Computed values

rutile TiO2 (space group P42/mnm), titanium-site iron, charge +2, spin 2, about Cs symmetry, nucleus: Ti with 6 O at 1.86 to 2.08 Å, 2.98 Å from the atom with the most spin by r²SCAN on HSE06 geometries (remark: not checked against measurements) -> ⁴⁷Ti quadrupolar coupling constant 16.3 MHz